Calculated properties

Compound	Case	Functional	Remark	Electron barrier height for polarization directed away from the interface [eV]	Φn (P pointing toward the interface) [eV]	Hole SBH at the interface on the tail side of the polarization vector [eV]	Depth of the valence-band maximum below the electrode Fermi level (P toward the interface) [eV]
Ta(110)/wz-Al0.67Sc0.33N(0001)/Ta(110) heterostructure under short-circuit conditions	8 cation planes thick, ordered alloy with zigzag chains of the rarer cation, bcc Ta strained to fit the film, single domain	r2SCAN+rVV10	the same calculation in HSE06 missed its lab check; the electrode is strained by up to 5.2%; an interface reacted	0.87	0.97	2.44	2.34
ferroelectric o-phase (Pca21) Hf0.5Zr0.5O2 (001) layer between two grounded C-terminated TaC (111) contacts	8 cation planes thick, ordered alloy, rock-salt TaC strained to fit the film, single domain, polarization counted from cubic fluorite	r2SCAN+rVV10	the same calculation in HSE06 missed its lab check; an electrode reconstructed; an interface reacted	2.20	2.37	2.47	2.29
a shorted capacitor of wurtzite AlN (0001) between Cr(110) electrodes	8 cation planes thick, bcc Cr strained to fit the film, abrupt single-domain model	LDA on r2SCAN+rVV10 geometries	the same calculation in HSE06 missed its lab check	1.84	2.55	2.50	1.80
(001)-oriented polar orthorhombic Hf0.5Zr0.5O2 (space group Pca2_1) between short-circuited (0001)-oriented rhenium electrodes	8 cation monolayers, chemically ordered, hcp Re epitaxially strained to the ferroelectric, atomically sharp interfaces, monodomain, P referenced to the Fm-3m fluorite phase	LDA on r2SCAN+rVV10 geometries	the same calculation in HSE06 missed its lab check; the electrode is strained by up to 5.5%	1.39	1.90	2.63	2.12